{"compound": "adsorbed PO on Mo(110)", "method": "rev-vdW-DF2", "shortest bond from adsorbate O to surface Mo [Å]": 2.07, "shortest bond from adsorbate P to surface Mo [Å]": 2.41, "O-P bond length within the adsorbate [Å]": 1.77}